Calculated properties

| Formula | Space group | System | Method | Result |
|---|---|---|---|---|
| Sr₄Al₆O₁₃ | I4̄3m, #217 | - | PBEsol | volume 16.2 Å³ per atom |
| kalsilite KAlSiO₄ | P31c, #159 | - | LAK | computed widest gap near the Fermi level 4.991 eV; computed gap between filled and empty levels 4.991 eV |
| hexagonal silver oxide | - | - | r2SCAN | density of states within about 0.2 eV of the Fermi level 0.593 states/eV per atom; mean Fermi velocity 3.823 10⁵ m/s |
| GeSb₂Te₄ (GST124) | R3m, #160 | Oᵢ (q = 0) center, 28-atom simulation cell | PBE | computed gap between filled and empty levels 0.184 eV |